CoInFeO4 [Imma] by r2SCAN meta-GGA => magnetic moment per atom 0.3 Bohr magnetons per atom
SrPbTi2O6 [P4/mmm], 9 GPa by PET-OMAD-S (machine-learned potential) => V/N 11 Å3/atom
Ag [C2/m] by DFT (PBE) => density of states within about 0.2 eV of the Fermi energy 0.273 states/eV per atom, average vF 13.92 10⁵ m/s
CdCo2O3 [Cm] by DFT (PBE) => V/N 13 Å3/atom
Sn5C3 [P-43m] by DFT (PBE) => density of states within about 0.2 eV of the Fermi energy 0.245 states/eV per atom, VRH shear modulus G 35.30 GPa, Young's modulus E in the Hill approximation 92.19 GPa, C11 116.5 GPa, C12 60.42 GPa, C44 41.15 GPa
Co2Au2In3Al3 [Pm], -1.2% (001) biaxial strain by DFT-LDA => calculated band-gap energy 0.0 eV
In2AlBi3 [P3m1] by r2SCAN meta-GGA (remark: doubtful) => density of states within about 0.2 eV of the Fermi energy 0.037 states/eV per atom
Co3Ag [I4/mmm], (100)-layered antiferromagnetic order by DFT (PBE) => calculated band-gap energy 0.0 eV